DFT results

- Pt2ScSi2 in P4/nmm, Sn_Si (4-fold site), on 1 of 16 sublattice sites: PBEsol electronic density of states near the Fermi level (within about 0.4 eV) 0.436 states/eV per atom
- Ta2Zr4C5 in C2/m, Ge_C (site 2 of 3), on 1 of 15 sublattice sites: r²SCAN+SOC (remark: doubtful: it includes the strain energy of another functional's geometry) energy of substitution 3.07 eV
- Pb2CdTe3 in Immm, (001) surface, 19.9 Å film: r²SCAN+rVV10 ionization potential (IP) 4.58 eV
- InScS2 in P63/mmc: PBEsol atomic volume 21.4 A^3/atom
- Cr12Ga2Sn in I4/m: MACE-MPA-0 (machine-learned potential) heat of formation 0.11 eV per atom
- Cu2GeTe3 in Cmc21: PBEsol heat of formation -0.04 eV per atom [experiment: Cu2GeTe3 (phase not stated): formation enthalpy = -92 kJ/mol (298 K, EMF)]
- Pt3Cr in P63/mmc: PBEsol heat of formation -0.17 eV per atom
- CoNiCu2 in P3m1: PBEsol heat of formation 0.05 eV per atom
- ZnIrMg4 in I4/mcm, Pt_Ir, on 1 of 8 sublattice sites: r2SCAN energy of substitution -0.87 eV
- Cs2KIrH6 in Fm-3m: LDA (remark: doubtful) hole effective mass (harmonic mean over directions) 7.772 mₑ
- Sc9ZrAl2 in P4/mmm, neutral Al-on-Sc antisite (site 3 of 4), 24-atom cell: HSE06 electronic density of states near the Fermi level (within about 0.4 eV) 0.893 states/eV per atom
- FeBi2 in I4/mcm, (101) surface, 6.5 Å film: PBEsol avg. NN distance r_NN 2.643 Å, vertical distance between the film's topmost and bottommost nuclei 4.784 Å, minimum nearest-neighbour distance 2.444 Å